Simulation summary

According to scalar-relativistic r2SCAN, the Mg + Cs system (two neutral atoms in free space) (lowest-energy electronic solution found) has an energy of the next electron configuration found above the lowest at 3.25 Å separation of 0.09 eV, an energy of the next electron configuration found above the lowest at 3.5 Å separation of 0.27 eV and an energy of the next electron configuration found above the lowest at 3.75 Å separation of 0.42 eV. According to PBEsol on HSE06 geometries, arsenic incorporated on the gallium sublattice in hexagonal GaN (charge +1, spin 1/2, about C3v symmetry, nucleus: Ga with 4 N at 1.93 to 1.94 Å, 1.93 Å from the atom with the most spin, mean of 3 alike) (remark: this charge is never the stable one; the isotropic part lacks core polarization) has a Fermi contact term for ⁶⁹Ga of -22.5 MHz and a b(⁶⁹Ga) (axial hf term, A∥ = a + 2b) of 1.69 MHz.